First-principles data

Within ωB97X-D3(BJ), the gas-phase abstraction Pt(CH3)2(CO)2 + Cl → Pt(CH2)(CH3)(CO)2 + HCl is found to have a first product's Hirshfeld charge on platinum of 0.25 e, a r(Cl–H) for the bond formed in the second product of 1.28 Å, a MBO of the newly formed Cl–H bond in product 2 of 0.99 and a Hirshfeld charge of the chlorine atom in the second product of -0.13 e.